{"formula": "amorphous silicon strontium tantalum oxynitride (Si0.39Sr0.39Ta0.22O1.188N0.355)", "xc": "HSE06 hybrid DFT", "remark": "a learned potential made the glass", "calculated Eg including tail states [eV]": 3.91}